First-principles data

Task: estimate the HSE06 result for orthorhombic SrSnN$_{2}$ in Pna2$_{1}$, orthorhombic.
Answer: computed min. direct gap 2.42 eV

Task: estimate the HSE06 result for monoclinic Ca$_{4}$MgCdSb$_{4}$ in Cm, monoclinic.
Answer: computed min. direct gap 1.21 eV

Q: What does HSE06 give for HgSbO3 in P-31m?
A: The computed min. direct gap is 2.14 eV.

Task: estimate the r²SCAN+rVV10 result for orthorhombic CsCoO$_{2}$ in P2$_{1}$2$_{1}$2$_{1}$, orthorhombic.
Answer: computed min. direct gap 0.87 eV